First-principles data

Lu2Ge2O5 in P-3m1, No. 164; r2SCAN+rVV10; hole mass (harmonic mean over directions): 1.524 m_e